Calculated properties

| crystal | space group | functional | average volume per atom [Å^3/atom] |
|---|---|---|---|
| Cu5 Ru1 | R32 | DFT (PBEsol) | 12 |
| B5 Ga1 P6 | P31m | PET-MAD-S 1.6 (machine-learned potential) | 13 |